Simulation summary

compound & space group & system & theory & result \\
\hline
Ir3Ni & P4/mmm & neutral Ir vacancy (next to 12 Ir), 32-atom cell & r2SCAN & average outward movement of the atoms coordinating the defect site -0.040 angstrom; max. displacement of host atoms 0.051 angstrom \\
Cd$_{2}$GaZr$_{5}$ & I4/mcm & - & PBEsol & formation enthalpy -0.23 eV per atom \\
AlCa$_{2}$GeP & P-1 & - & r2SCAN & unit-cell parameter a 4.218 angstrom; b-axis length 6.631 angstrom; cell parameter along the c axis 8.522 angstrom \\
MoLiS$_{2}$ & P-1 & point defect Cl$_\text{S}$ (site 3 of 4), 1 in 24 & PET-OMat-S (machine-learned potential) & substitution energy E$_{sub}$ 0.35 eV \\